Simulation summary

CeZnF<sub>6</sub> (Fm-3m, cubic) was studied in r2SCAN+U, where its net spin moment equals 0.00 μ_B/atom.